* a-InGaZnO4 (low density, 5.53 g/cc), O atom (bonded to 1 In, 1 Ga and 2 Zn; 3.33 Å from the defect) at interstitial H (charge -1; as H on metal; nearest metals Zn at 1.6 Å, Zn at 1.7 Å, In at 3.2 Å, In at 3.4 Å and Zn at 3.4 Å): HSE06 on r2SCAN geometries (remark: such values missed their lab check; a learned potential made the glass; usually not the lowest form at this charge) ¹⁷O quadrupolar coupling constant C_Q 1.34 MHz